Calculated properties

Crystal, Symmetry, System, Theory, Remark, Result
CH₃C(CH₃)OH(ads) → CH₃C(CH₃)O(ads) + H(ads) on the W(110) surface, -, -, harmonic transition-state theory on r2SCAN+rVV10//rev-vdW-DF2, the same calculation in rev-vdW-DF2 missed its lab check on barriers, "decadic logarithm of the forward rate coefficient in s⁻¹ at 200 °C 8.3; decadic logarithm of the forward rate coefficient in s⁻¹ at 300 °C 9.1; decadic logarithm of the forward rate coefficient in s⁻¹ at 400 °C 9.7; log10(k_rev/s⁻¹) at 300 °C, per site at unit coverages -5.4"
"Cl atom transfer from adsorbed SiH₃Cl to the Si-terminated NbSi₂(10-12) surface, leaving SiH₃*", -, -, harmonic transition-state theory on optB88-vdW//rev-vdW-DF2, the same calculation in rev-vdW-DF2 missed its lab check on barriers, "decadic logarithm of the forward rate coefficient in s⁻¹ at 200 °C 9.5; decadic logarithm of the forward rate coefficient in s⁻¹ at 300 °C 10.0; decadic logarithm of the forward rate coefficient in s⁻¹ at 400 °C 10.4; log10(k_rev/s⁻¹) at 300 °C, per site at unit coverages 4.2; log10 of the probability of reaction per surface impingement from the gas at 300 °C -0.1"
reaction Al(CH3CH(CH2)CH3)2(N(CH3)2)* → Al(CH3CH(CH2)CH3)(N(CH3)2)* + CH3CH(CH2)CH3* on Al-terminated γ-TiAl(110), -, -, rev-vdW-DF2, -, Al-C separation at the saddle point for the dissociating bond 2.45 Å; magnitude of the TS imaginary frequency with the slab atoms held fixed 58 cm-1; net Bader charge of the adsorbate at the transition state -1.03 e; ΔE_ZPE‡ for the forward reaction -0.02 eV
an isolated pair of neutral Se and Nb atoms, -, "lowest electronic state found, relative to the separate atoms", scalar-relativistic Hartree-Fock, not checked against measurements, pair potential V(r) at r = 0.7 Å 664.8 eV; pair potential V(r) at r = 0.8 Å 410.9 eV; pair potential V(r) at r = 0.9 Å 265.5 eV; pair potential V(r) at r = 1 Å 174.9 eV; pair potential V(r) at r = 1.1 Å 116.4 eV; pair potential V(r) at r = 1.2 Å 77.13 eV
beta-trisilicon tetranitride, -, "boron replacing silicon (BSi), spin-polarized, total moment 1 μB at charge state 0 and 0 μB at charge state -1", r2SCAN, such values missed their lab check, "effective mode energy in charge state 0, one-dimensional 0/-1 configuration coordinate 48 meV; structural relaxation energy of the q = -1 state from the atomic positions of the q = 0 state 0.74 eV; Huang–Rhys factor for lattice relaxation after the charge-state change 0 → -1, evaluated in charge state -1 9.2; effective mode energy in charge state -1, one-dimensional 0/-1 configuration coordinate 70 meV; luminescence band width at 0 K for capture of an electron by the defect with charge 0 0.65 eV"
TiCu4, Pnma, "r2SCAN structure, axes b < a < c", HSE06 + Boltzmann transport with a constant mean free path, the same calculation in r2SCAN missed its lab check; a component's sign depends on the scattering that is assumed, "ordinary Hall coefficient R_0 at 295 K in a weak field parallel to a (negative for electron-like carriers) -1.87 ×10⁻¹⁰ m³/C; ordinary R_H at 295 K (H ∥ b, low-field limit, negative if electron-like) 1.31 ×10⁻¹⁰ m³/C; normal Hall coefficient at 295 K in a weak magnetic field parallel to c (negative for n-type conduction) 1.64 ×10⁻¹⁰ m³/C; ordinary Hall coefficient R_0 in the weak-field limit at 295 K, averaged over directions (negative for electron-like carriers) 0.359 ×10⁻¹⁰ m³/C"
"decomposition PH₃* → PH₂* + H* over Si-terminated PtSi(011), indexed with b < a < c", -, -, r2SCAN+rVV10//rev-vdW-DF2, the same calculation in rev-vdW-DF2 missed its lab check, activation barrier relative to the adsorbed reactant 0.38 eV; apparent activation energy relative to the gas-phase reactant -0.62 eV
amorphous phase of InGaZnO₄ (270 K/ps quench), -, "O atom (bonded to 1 Ga and 3 Zn at 1.83 to 2.15 Å), defect-free, melt-quenched sample 8", LAK on r2SCAN geometries, such values missed their lab check; a learned potential made the glass, ¹⁷O quadrupole coupling constant (C_Q) -3.05 MHz
clean CoSi₂(111) with the surface stacking sequence Si/Co/Si, -, "Co atom (bonded to 7 C, and to Si of the surface) of intact adsorbed CoCp(CO)2, θ = 0.91 nm⁻²", PBEsol ΔSCF on r2SCAN+rVV10 geometries, "its lab check passed, but had no case like this; partly dissociated, with a bond stretched by over 18%; its calibration, in a metal, may not carry over; less sure for a transition metal in a compound", "Co 2p3/2 binding energy (referenced to the Fermi level, calibrated to one measured line) 779.59 eV"
gaseous HfBr3⁻, -, "singlet, anion of: hafnium tribromide", ωB97X-D3(BJ), -, centre-to-ligand Hf–Br distance 2.526 Å; smallest bromine–hafnium–bromine angle 119 deg; maximum Br-Hf-Br angle 121 deg
zinc-blende BP, F-43m, "Si on B's site, with the pure elements as reservoirs", HSE06, not checked against measurements, formation energy for E_F in the middle of the band gap 1.96 eV; favoured charge state with the Fermi energy at the middle of the band gap 1 e; E_form at the VBM (q = +1) 0.98 eV
the transition state for diffusion of H into the Cu(111) surface, -, "2.0 H atoms/nm², between its most stable site on the surface and that up to 2.15 Å deep", rev-vdW-DF2, -, "lower of the two H vibrational frequencies perpendicular to the path (host atoms fixed) 1279 cm-1; H local vibrational mode (LVM) frequency, higher of two normal to the migration path, host frozen 1284 cm-1"
amorphous In-Ga-Zn oxide (In:Ga:Zn = 2:1:3), -, "Zn atom (bonded to 4 O; 3.08 Å from the defect) at interstitial H (charge -1; as H on metal; nearest metals In at 1.7 Å, Ga at 2.6 Å, Zn at 2.7 Å, Ga at 2.8 Å and Zn at 3.1 Å)", HSE06 on r2SCAN geometries, such values missed their lab check; a learned potential made the glass; usually not the lowest form at this charge; includes a lasting rearrangement of the glass, ⁶⁷Zn NMR quadrupolar coupling parameter C_Q 29.2 MHz
baddeleyite-type hafnium(IV) oxide, -, "oxygen self-interstitial adjacent to silicon replacing hafnium (Oᵢ–Si_Hf), charge +1, spin 1/2, about C1 symmetry, nucleus: O with 3 Hf at 2.04 to 2.10 Å, 2.51 Å from the atom with the most spin", DD-PBE0 on HSE06 geometries, -, "isotropic hyperfine parameter a for ¹⁷O -2.83 MHz; oxygen-17 anisotropic hyperfine constant b, defined by A∥ = a + 2b -4.14 MHz; ¹⁷O quadrupole coupling constant 2.44 MHz; Voronoi spin population of the atom 0.021 electrons"
the gas-phase dissociative ionization e⁻ + SiMe2(OEt) → SiMe2 + OEt⁺ (rearranged) + 2 e⁻, -, -, B2GP-PLYP-D3(BJ)//ωB97X-D3(BJ), not checked against measurements, 0 K thermochemical limit for the reaction 10.11 eV
amorphous In-Ga-Zn oxide (In:Ga:Zn = 1:2:1), -, "O atom (bonded to 2 In, 1 Ga and 1 Zn; 3.95 Å from the defect) at interstitial H (charge -1; as a hydroxyl; nearest metals Zn at 2.3 Å, Ga at 2.4 Å, Zn at 2.9 Å, In at 2.9 Å and Ga at 3.0 Å)", HSE06 on r2SCAN geometries, "such values missed their lab check; a learned potential made the glass; metals trap two of the electrons, and in HSE06 such forms are almost never as stable as charge +1; includes a lasting rearrangement of the glass", ¹⁷O quadrupole coupling constant (C_Q) 3.52 MHz
gas-phase dissociation TiCpCl⁻ → TiCl⁻ + Cp, -, -, ωB97M-V//ωB97X-D3(BJ), not checked against measurements; a ground state's spin is unsure, energy of dissociation at 0 K 3.90 eV
gas-phase negative ion formation via e⁻ + SiFCl₂ → SiFCl⁻ + Cl, -, -, B2GP-PLYP-D3(BJ)//ωB97X-D3(BJ), not checked against measurements, 0 K thermochemical limit for the reaction 2.00 eV
H-terminated Si(111) with one H per top-layer Si atom, -, "etch step (*Si)SiCl3 + HCl(g) → *SiH + SiCl4(g) (HCl breaking the last Si-Si back bond), 1.15 nm² supercell", rev-vdW-DF2//r2SCAN+rVV10, not checked against measurements, "binding energy of the reactant on the surface before reaction (negative if bound) -0.19 eV; energy of reaction between the separated reactants and the separated products -0.39 eV; final-state energy before desorption, relative to the separated reactants -0.58 eV; product desorption energy 0.20 eV"
gaseous MoCl2(PMe3), -, name: dichloro(trimethylphosphine)molybdenum, ωB97X-D3(BJ), -, net Hirshfeld charge on the Mo atom 0.37 e; Hirshfeld charge on each Cl atom -0.36 e; Hirshfeld charge on the trimethylphosphine ligand 0.35 e; Hirshfeld spin on Mo 3.49; Hirshfeld spin population on each Cl atom 0.16; net spin population on the trimethylphosphane ligand from Hirshfeld partitioning 0.18
beryllium–sodium neutral-atom pair in isolation, -, "energies in the center-of-mass system, classical scattering by the repulsive branch of the lowest state identified", scalar-relativistic LDA, not checked against measurements, cross section for momentum transfer at an energy of 100 eV 1.33 Å²; cross section for momentum transfer at an energy of 300 eV 0.650 Å²; cross section for momentum transfer at an energy of 1000 eV 0.220 Å²; cross section for momentum transfer at an energy of 3000 eV 0.0693 Å²
NO adsorbed on Si-terminated IrSi(011) (axes b < a < c), -, -, r2SCAN+rVV10//rev-vdW-DF2, the same calculation in rev-vdW-DF2 missed its lab check, "adsorption energy E_ads (negative = bound) -1.49 eV; formation energy referenced to gas-phase NH₃, H₂O and H₂ 2.97 eV"
gaseous SiMe3(CF3), -, name: trimethyl(trifluoromethyl)silane, binary-encounter-Bethe (BEB) theory on Hartree-Fock orbitals with an ωB97M-V threshold, not checked against measurements, maximum total electron ionization cross section σ_max 15.3 Å²; position of the maximum in the electron ionisation cross-section 86 eV
NaCl-type MgO–BeO superlattice with (001) orientation, -, "2 and 1 cation planes in turn, stress-free, space group Cc, pseudocubic axes a ≤ b", r2SCAN+rVV10, not checked against measurements; the rock-salt cell is probably only metastable; functionals give different forms of the rock-salt cell; functionals give different space groups, "average a-axis polar displacement of magnesium atoms 0.000 Å; mean Mg polar displacement ⟨u_b⟩ 0.091 Å; site-averaged Mg polar displacement δ_c 0.138 Å; ionic polarisation (point-charge model, formal valences) 55.1 μC/cm²"